IGZO (space group P2/m, No. 10), nitrogen–nitrogen defect pair (NO–NO), Ga and Zn ordered in rows, charge +3, spin 1/2, on the O site with 2 Ga and 2 Zn at a mean 1.99 Å and the O site with 1 Ga and 3 In at a mean 2.15 Å, about Cs symmetry, nucleus: Zn with 3 O at 1.92 to 1.94 Å, 3.22 Å from the atom with the most spin, mean of 2 alike
functional: DD-PBE0 on HSE06 geometries
eQV_zz/h (⁶⁷Zn): 47.5 MHz
atomic spin population (Voronoi partitioning): 0.016 electrons

wurtzite zinc(II) oxide (space group P6₃mc, No. 186), vacancy–vacancy defect pair (VZn–VO), charge +1, spin 1/2, about C1 symmetry, nucleus: Zn with 4 O at 1.93 to 1.99 Å, 1.99 Å from the atom with the most spin
functional: PBEsol on HSE06 geometries
eQV_zz/h (⁶⁷Zn): 9.58 MHz
atomic spin population (Voronoi partitioning): 0.014 electrons